Calculated properties

Task: estimate the AM05 result for LaCo₂Sn₂B in P4/mmm (lattice fixed to that of LaCo₂Ga₂B).
Answer: net magnetization 0.16 μB per atom

Task: estimate the PBEsol result for In₂P₂S₂TeSe₅ in P1.
Answer: volume 27.3 Å³/atom

Q: What does HSE06 give for KBa₂ReO₆ in Fm-3m?
A: The calculated E_g (direct) is 3.214 eV.

Task: estimate the PBEsol+D3 result for Sr₄AsBiO in I4mm.
Answer: effective mass of electrons 0.19 m_e

Task: estimate the PBEsol result for Nb₅Mo in Cmmm (-1.2% uniaxial strain parallel to [010]).
Answer: N(E) within ~0.2 eV of E_F 1.222 states/eV per atom, total energy per atom referenced to zero strain 0.485 meV/atom and uniaxial stress σ (positive in tension) -0.599 GPa

Task: estimate the r2SCAN result for BaSrAu₄ in Immm (remark: without LO-TO splitting).
Answer: maximum zone-center phonon frequency (no LO-TO splitting) 122 cm^-1

Task: estimate the r²SCAN+SOC result for Fe2Ga2S5 in P-3m1 (remark: not the ground state).
Answer: calculated VBM–CBM gap 0.32 eV

Task: estimate the rev-vdW-DF2 result for Nb₂Al in I4/mmm.
Answer: N(E) within ~0.2 eV of E_F 1.058 states/eV per atom and Fermi velocity averaged over the Fermi surface 2.861 10⁵ m/s

Q: What does revTPSS give for Ca4Po3Te in Pm-3m?
A: The excess enthalpy over a mechanical mixture of Fm-3m CaPo and Fm-3m CaTe is 3.909 meV/atom.

Q: What does PBEsol+D3(BJ) give for beta-beryllium oxide ((100)-plane biaxial strain: +2.4%)?
A: The total energy per atom referenced to zero strain is 10.30 meV/atom and the half-trace of the in-plane stress tensor (compression negative) is 9.732 GPa.

Q: What does vdW-DF2 give for CrCo₂ in P6₃/mmc?
A: The volume is 11.5 Å³/atom.

Task: estimate the SevenNet-0+D3(BJ) (machine-learned potential) result for ThCdNAs in R-3m (-0.75% uniaxial strain parallel to [11-20]).
Answer: total energy per atom referenced to zero strain 0.282 meV/atom and uniaxial stress σ (positive in tension) -0.601 GPa

Task: estimate the MS-PBEl result for Mg₃Ta₂NbPt₆ in Cmmm.
Answer: N(E) within ~0.4 eV of E_F 0.398 states/eV per atom and excess enthalpy over a mechanical mixture of P4/mmm MgTaPt₂ and P4/mmm MgNbPt₂ -1.867 meV/atom

Q: What does PBEsol give for Ti₃RePd₂ in P4/mmm?
A: The bulk elastic modulus is 187 GPa.

Task: estimate the PBEsol result for PdAuAgCu in I-4m2.
Answer: N(E) within ~0.2 eV of E_F 0.295 states/eV per atom, Fermi velocity averaged over the Fermi surface 9.195 10⁵ m/s, polycrystalline shear modulus in the Voigt-Reuss-Hill approximation 41.74 GPa, modulus of elasticity (Hill average) 115.5 GPa, single-crystal elastic constant C11 192.2 GPa and single-crystal elastic constant C12 153.0 GPa

Task: estimate the HSE06 result for NaTbO₂ in I4₁/amd (+1% biaxial (001) strain at constant perpendicular cell length).
Answer: net magnetization 1.50 μB per atom

Q: What does rVV10 give for CuSbS₄ in C2/c?
A: The volume is 25.5 Å³/atom.

Q: What does PBE0 give for stannite-type Cu₂HgGeS₄ (-0.75% uniaxial strain parallel to [110])?
A: The calculated E_g (direct) is 1.900 eV, the total energy per atom referenced to zero strain is 0.319 meV/atom and the uniaxial stress σ (positive in tension) is -0.676 GPa.
Experimentally, unstrained Cu2HgGeS4 (high-temperature orthorhombic, Pmn21) has a band gap of 1.6 eV.

Task: estimate the r2SCAN result for TiCo₄Pt in F-43m (remark: doubtful).
Answer: net magnetization 1.07 μB per atom

Task: estimate the PBEsol result for Ga₃AsSb₂ in P3m1 (pressurized to 4 GPa).
Answer: N(E) within ~0.2 eV of E_F 0.032 states/eV per atom

Q: What does r2SCAN give for Sr₂Ir₃Ge in R-3m?
A: The ρ × λ parallel to the c axis is 16.10 10⁻¹⁶ Ω m².

Task: estimate the r2SCAN result for Ta₂CuAl in I4/mmm.
Answer: formation enthalpy -0.12 eV/atom

Q: What does HSE06 give for LaIr₃Rh₂ in P6/mmm (remark: doubtful: it includes the strain energy of another functional's geometry)?
A: The formation enthalpy is -0.39 eV/atom.

Task: estimate the PET-OMat-S (machine-learned potential) result for Ge₄STe₃ in C2/m (remark: without LO-TO splitting).
Answer: maximum zone-center phonon frequency (no LO-TO splitting) 164 cm^-1

Task: estimate the HSE06 result for YNi₂Si₂ in I4/mmm.
Answer: N(E) within ~0.2 eV of E_F 0.413 states/eV per atom

Task: estimate the LDA result for Lu2Si2Se7 in C2/m.
Answer: calculated VBM–CBM gap 0.44 eV

Task: estimate the r2SCAN result for Sn₄GeSi₃ in R3m (remark: without LO-TO splitting).
Answer: maximum zone-center phonon frequency (no LO-TO splitting) 450 cm^-1

Task: estimate the SevenNet-l3i5 (machine-learned potential) result for VNb₅N₆ in R32.
Answer: lowest zone-center optical phonon frequency (negative if imaginary) 134.7 cm^-1

Task: estimate the HSE06 result for BaAg2SnS2Se2 in C2 (-2% biaxial strain in the (001) plane).
Answer: longest Ag bond length in the first coordination shell 3.223 Å and ε_⊥ (normal to the (001) plane) 1.654 %

Task: estimate the r²SCAN+D3(BJ)-ATM result for Sr₄Au₂AsP in P2/m (lattice fixed to that of Ba₄Au₂AsP).
Answer: calculated E_g (direct) 0.734 eV

Task: estimate the PBEsol result for Ga₂Al₃P₅ in R3m (pressurized to 4 GPa) (remark: without LO-TO splitting).
Answer: maximum zone-center phonon frequency (no LO-TO splitting) 483 cm^-1

Q: What does HISS give for LaAsO4 in I41/amd?
A: The volume is 14.8 Å³/atom.